First-principles data

La3SiI5 (100) (space group P-1, #2), 7.8 Å film by PBEsol+D3 → calculated energy band gap 0.0 eV